Computed values

tetragonal BLi2O4Sc in I-4, No. 82 by DFT (PBEsol) => polycrystalline shear modulus in the Voigt-Reuss-Hill approximation 41.81 GPa, Young's modulus (Voigt–Reuss–Hill average) 110.2 GPa, elastic modulus C11 151.7 GPa, elastic modulus C12 56.23 GPa, elastic modulus C13 90.21 GPa